| Formula | Symmetry | Case | Functional | Result | experimental value |
|---|---|---|---|---|---|
| IrO2 | P42/mnm | - | DFT (PBE) | mass per unit volume 11.32 g/cm3; mean nearest-neighbor separation 1.981 Å; a-axis lattice constant 4.540 Å; cell parameter along the c axis 3.189 Å; mean bond length between the Ir site and its 6 nearest neighbours 2.003 Å | density 11.7 g/cm³, a = 4.49, c = 3.14 Å (rutile) |
| In6N5P | #8 | - | DFT (PBEsol) | mass per unit volume 6.476 g/cm3; mean nearest-neighbor separation 2.186 Å; a-axis lattice constant 18.99 Å; b 3.618 Å; cell parameter along the c axis 5.895 Å; angle between the a and c axes of the conventional cell 90.43 ° | - |
| RbAgO | P4/nmm | - | DFT (PBEsol) | mass per unit volume 4.654 g/cm3; mean nearest-neighbor separation 2.211 Å; a-axis lattice constant 4.647 Å; cell parameter along the c axis 6.919 Å; first-shell ⟨d⟩ at the Ag site 1.974 Å | - |
| Al4Te2SeS | P3m1 | - | PBE+D3(BJ) | mass per unit volume 3.711 g/cm3; mean nearest-neighbor separation 2.518 Å; a-axis lattice constant 3.857 Å; mean bond length between the Al site and its 4 nearest neighbours 2.541 Å | - |
| TaWCN | #156 | - | r2SCAN meta-GGA | mass per unit volume 15.14 g/cm3; mean nearest-neighbor separation 2.209 Å; a-axis lattice constant 2.920 Å; cell parameter along the c axis 17.42 Å; mean bond length between the W site and its 6 nearest neighbours 2.206 Å | - |
| rock-salt lutetium(III) nitride | - | - | DFT (PBEsol) | mass per unit volume 12.10 g/cm3; mean nearest-neighbor separation 2.349 Å; a-axis lattice constant 4.698 Å; mean bond length between the N site and its 6 nearest neighbours 2.349 Å | density 11.6 g/cm³ (cubic, 298 K), a = 4.766 Å (rock-salt) |
| MoZr2VN4 | P4mm | - | DFT (PBE) | mass per unit volume 7.277 g/cm3; mean nearest-neighbor separation 2.125 Å; a-axis lattice constant 3.150 Å; cell parameter along the c axis 8.863 Å; mean bond length between the Mo site and its 6 nearest neighbours 2.216 Å | - |
| Au5CoSn6 | #164 | - | DFT (PBEsol) | mass per unit volume 11.43 g/cm3; mean nearest-neighbor separation 2.726 Å; a-axis lattice constant 4.231 Å; cell parameter along the c axis 16.45 Å; mean bond length between the Co site and its 8 nearest neighbours 2.624 Å | - |
| FePtPd | Imm2 | - | DFT (PBE) | mass per unit volume 13.59 g/cm3; mean nearest-neighbor separation 2.695 Å; a-axis lattice constant 2.752 Å; b 3.764 Å; cell parameter along the c axis 8.430 Å; mean bond length between the Pd site and its 12 nearest neighbours 2.748 Å | - |
| CaZnO2 | #156 | - | DFT (PBEsol) | mass per unit volume 3.966 g/cm3; mean nearest-neighbor separation 2.024 Å; a-axis lattice constant 3.506 Å; cell parameter along the c axis 5.405 Å; minimum Zn–neighbor distance d_min 1.935 Å | - |
| Ga3AsSb2 | #119 | - | DFT (PBEsol) | mass per unit volume 5.493 g/cm3; mean nearest-neighbor separation 2.566 Å; a-axis lattice constant 4.229 Å; cell parameter along the c axis 17.84 Å; mean bond length between the Ga site and its 4 nearest neighbours 2.586 Å | - |
| BaSrNb2O6 | #225 | (001) biaxial strain, ε = -1.5% | DFT (PBE) | mass per unit volume 6.292 g/cm3; mean nearest-neighbor separation 2.190 Å; minimum distance from Nb to its nearest neighbors 2.014 Å; largest Nb–ligand distance in the first coordination shell 2.062 Å; strain perpendicular to the (001) plane 0.846 % | - |